At the PET-MAD-S 1.6 (machine-learned potential) level, orthorhombic Cd1 S2 Te2 Zn3 in Cmm2 (atomic ordering with P2 symmetry) shows an energy relative to the Cmm2 order of -0.436 meV/atom.